Computed values

1. step in which adsorbed CH$_3$NC(CH$_3$)NCH$_2$ and adsorbed O react to give adsorbed CH$_3$NC(CH$_3$)NCH and adsorbed OH on Ru(10$\bar{1}$5): harmonic transition-state theory on rev-vdW-DF2 (remark: this method missed its lab check on barriers) log₁₀(k$_1$/s⁻¹), forward step, per site with θ = 1 for each adsorbed reactant, T = 200 °C -3.8, log₁₀(k$_1$/s⁻¹), forward step, per site with θ = 1 for each adsorbed reactant, T = 300 °C -0.8, log₁₀(k$_1$/s⁻¹), forward step, per site with θ = 1 for each adsorbed reactant, T = 400 °C 1.2, log10 of the site-normalized backward rate constant in s⁻¹ at unit coverages, 300 °C 2.1
2. ligand dissociation MoO(acac)* → acac* + MoO* on the (110) facet of Mo, acac: acetylacetonate: harmonic transition-state theory on optB88-vdW//rev-vdW-DF2 (remark: the same calculation in rev-vdW-DF2 missed its lab check on barriers; the barrier may be far too high, as the path may not begin at the reactant's lowest pose) log10 of the forward rate constant in s⁻¹ at 200 °C 3.1, log10 of the forward rate constant in s⁻¹ at 300 °C 4.8, log10 of the forward rate constant in s⁻¹ at 400 °C 6.0, log10 of the site-normalized backward rate constant in s⁻¹ at unit coverages, 300 °C 8.9